DFT results

With DFT-PBEsol, we obtain for a single Ge adatom on Pd(100) a closest Pd separation at the energetically most favourable adsorption site of 2.38 Å, an adatom height at the lowest-energy site, relative to the outermost atom of the clean surface of 1.32 Å, a Bader charge in the ground-state adsorption site of 0.54 e and an adatom spin moment magnitude (Hirshfeld) at the preferred adsorption site of 0.00 μB.